* Mg₃Zn(O₂)₄ (space group R3̄), temperature: 300: DFT-r2SCAN lattice thermal conductivity along c at 300 K by the Boltzmann equation in r2SCAN 15.37 W/(m K)